{"formula": "amorphous InGaZnO4", "case": "O atom (bonded to 1 Ga and 3 Zn; 2.45 Å from the defect) at interstitial H (charge -1; as H on metal; nearest metals Zn at 1.7 Å, Zn at 1.8 Å, In at 2.2 Å, Zn at 2.5 Å and In at 3.2 Å)", "xc": "r2SCAN", "remark": "not checked against measurements; a learned potential made the glass; usually not the lowest form at this charge; without the cell's charged background, about 0.2 eV higher per unit of positive charge; with the core hole its sign may differ", "initial-state O 1s core-level shift (CLS) from the mean O binding energy in the defect-free film [eV]": 0.40, "O 1s binding energy shift without final-state effects, relative to the same atom in the absence of the defect [eV]": -0.20}